DFT results

When the (112̄0) face of BAlAsBi (R3m, #160) (5.9 Å film) is calculated with LDA (remark: doubtful: the gap is so narrow that the bands may be crossed or inverted), the calculated bandgap energy is 0.04 eV.